Simulation summary

With r²SCAN with semicore states, we obtain for a Ga atom (bonded to 5 O at 1.92 to 1.96 Å) in indium gallium oxide (amorphous, 1 In per 5 Ga) (undefected host, quenched structure no. 7) (remark: such values missed their lab check; a learned potential made the glass) a quadrupole interaction constant C_Q of the ⁷¹Ga nucleus of 20.3 MHz.
Calculations on a Ga atom (bonded to 5 O; 3.39 Å from the defect) at an O vacancy (charge +2; the missing O was bonded to 2 Ga and 1 Zn; nearest metals Ga at 2.1 Å, Ga at 2.4 Å, Ga at 2.8 Å, Ga at 3.0 Å and Zn at 3.2 Å) in amorphous In-Ga-Zn-O (In:Ga:Zn = 1:4:1) with HSE06 on r²SCAN geometries (remark: such values missed their lab check; a learned potential made the glass) yield a quadrupole interaction constant C_Q of the ⁷¹Ga nucleus of -9.5 MHz.
Calculations on a Ga atom (bonded to 4 O at 1.83 to 1.89 Å) (the higher in coupling of 2 such) in gallium zinc oxide (amorphous, 5 Ga per 1 Zn) (undefected host, quenched structure no. 3) with LAK on r²SCAN geometries (remark: such values missed their lab check; a learned potential made the glass) yield a quadrupole interaction constant C_Q of the ⁷¹Ga nucleus of 23.0 MHz.
Calculations on a Ga atom (bonded to 4 O; 3.97 Å from the defect) at interstitial H (charge -1; as a hydroxyl; nearest metals Ga at 2.4 Å, Ga at 2.6 Å, Ga at 3.0 Å, Ga at 3.4 Å and Ga at 3.4 Å) in Ga<sub>2</sub>O<sub>3</sub> in the amorphous state with r²SCAN (remark: such values missed their lab check; a learned potential made the glass; metals trap two of the electrons; includes a lasting rearrangement of the glass) yield a quadrupole interaction constant C_Q of the ⁷¹Ga nucleus of -9.4 MHz and a η (EFG) of 0.84.